With r²SCAN on HSE06 geometries, we obtain for F on O's site in monoclinic HfO2 in P21/c (charge 0, spin 1/2, on the O site with 3 Hf at a mean 2.08 Å, about C1 symmetry, nucleus: Hf with 7 O at 2.07 to 2.25 Å, 3.2 Å from the atom with the most spin) a spin density integrated over the atom's Voronoi cell of 0.149 electrons.
With PW6B95-D3(BJ)//ωB97X-D3(BJ), we obtain for the gas-phase abstraction Ni(tmeda)Cl2 + H → Ni(tmeda)Cl + HCl (tmeda: tetramethylethylenediamine) (remark: the same calculation in ωB97M-V missed its lab check on activation energies) a ΔH‡(298 K) relative to separated reactants on the doublet surface of -79.7 kJ mol⁻¹.